- Zr₃SiO₈ (I4̄2m), substitutional fluorine on the oxygen site (4-fold site), substitution level 1/32: HSE06 unit cell dimension a 4.966 Å, cell parameter along the c axis 10.43 Å, ⟨d_NN⟩ at the dopant site 1.805 Å, ΔV_atom/V_atom 0.722 %